Simulation summary

As1 Ga1 Se1 (Pbam) by r²SCAN => bulk modulus B<sub>0</sub> 17 GPa
Ga4 O9 Sb2 (Pbam), start: r²SCAN by G₀W₀@r2SCAN => lowest direct E<sub>g</sub>^QP (G0W0 from r2SCAN) 4.90 eV, offset of the smallest direct gap above the band gap in G0W0 starting from r2SCAN 0.08 eV
Ge1 O4 W1 (Pnna) by HSE => calculated direct band gap 2.23 eV, calculated band-gap energy (incl. SOC) 2.16 eV
(010) Ru1 S1 Sb1 surface (P2<sub>1</sub>/c) by r2SCAN+rVV10 => specific surface energy 1.37 J m⁻²